1. Sc2TaC2 (P-3m1), interstitial H: r2SCAN meta-GGA binding energy for single-H insertion 1.03 eV, volume occupied by a single inserted H atom -0.8 Å³, net spin moment change of the simulation cell after inserting one hydrogen atom 0.00 μB
2. LiTi13Al26 (Pmmm), interstitial H: r2SCAN meta-GGA binding energy for single-H insertion 0.96 eV, volume occupied by a single inserted H atom 0.1 Å³, net spin moment change of the simulation cell after inserting one hydrogen atom -0.13 μB
3. half-Heusler LiGaSn, interstitial H atom: r2SCAN meta-GGA (remark: in a cell of 12 atoms) binding energy for single-H insertion -1.27 eV, volume occupied by a single inserted H atom 8.0 Å³
4. Ni4GaSi7 (P-43m), interstitial H: r2SCAN meta-GGA (remark: in a cell of 12 atoms) binding energy for single-H insertion -1.65 eV, volume occupied by a single inserted H atom 5.1 Å³
5. Sc2Te3 (Fddd), interstitial H: r2SCAN meta-GGA (remark: may include the filling of a band) binding energy for single-H insertion -1.33 eV
6. TiNb₂B₆ (R3̄m), interstitial H atom: r2SCAN meta-GGA binding energy for single-H insertion -0.37 eV, volume occupied by a single inserted H atom 1.1 Å³, net spin moment change of the simulation cell after inserting one hydrogen atom 0.00 μB
7. PdBe₄Zn (F4̄3m), interstitial H atom: r2SCAN meta-GGA (remark: in a cell of 24 atoms) binding energy for single-H insertion -1.12 eV, volume occupied by a single inserted H atom 4.6 Å³
8. Be₂SiC₂ (Pmm2), interstitial H atom: r2SCAN meta-GGA binding energy for single-H insertion -2.09 eV, volume occupied by a single inserted H atom 2.3 Å³, net spin moment change of the simulation cell after inserting one hydrogen atom 0.00 μB